Computed values

formula	space group	system	method	average DOS within approximately ±0.4 eV of the Fermi level [states/eV per atom]
Y3NiIn5	P31m, No. 157	neutral indium monovacancy (V(In)) (12-fold site), 27-site supercell	DFT-PBEsol	0.471